First-principles data

Rb2CrF6 (space group #225), +1% biaxial strain in the (001) plane | MACE-MPA-0 (machine-learned potential) | elastic strain energy 0.042 meV per atom | avg. in-plane stress (+ = tension) 0.045 GPa
MnCoPd3Pt3 (space group #25), on the lattice of MnCoPd3Ni3 | GGA-PBE | average nearest-neighbor distance 2.622 Å | mean distance d_avg of the 12 nearest atoms from the Pt site 2.644 Å